Calculated properties

compound & space group & system & method & remark & result \\
\hline
lanthanum interstitial in amorphous Al3O3N & - & mean over cells' lowest sites & r2SCAN meta-GGA & not checked against measurements; a learned potential made the glass & (3+/1+) charge transition level above the VBM 2.55 eV \\
c-Si & - & Sn at a substitutional site next to Pt at a substitutional site, charge +1, spin 1/2, about Cs symmetry, nucleus: Si with 3 Si at 2.34 to 2.36 Å and 1 Pt at 2.35 Å, with the most spin & r2SCAN on HSE06 geometries & the isotropic part lacks core polarization & isotropic ²⁹Si hyperfine parameter A_iso -65.1 MHz; A_dip(²⁹Si) (A∥ = A_iso + 2A_dip) -25.1 MHz \\
hydroxylated (0001) surface of α-Al2O3 at a bridging OH coverage of 15.3 nm⁻² & - & band of the symmetric C-H stretch of CH3 bonded to C (2 modes per cell) at the reacting site after the step Ru(dmbd)(CO)3 → Ru(dmbd)(CO)2* + CO (dmbd = 2,3-dimethylbutadiene), 1.4 nm² cell & r2SCAN+rVV10 & the product may have lower forms & ⟨d⟩ of the stretching bonds 1.095 Å; k∥ (Cartesian, interatomic, along the bond) 29.4 eV/Å² \\
InP & F-43m & missing indium atom at the phosphorus-terminated core of the 30° Shockley partial, Burgers vector 1/6⟨112⟩, line along ⟨110⟩, glide plane (111), core structure: glide set, with its core atoms paired along the line, one defect per 16.7 Å of line & r2SCAN meta-GGA & this method missed its lab check in Si; includes the potential of a charged line, which depends on the cell; a neighbour fills the vacancy at the core or in the bulk & binding energy to the dislocation in charge state +1 (positive = attractive) 0.91 eV; binding energy to the dislocation in charge state -3 (positive = attractive) 1.07 eV \\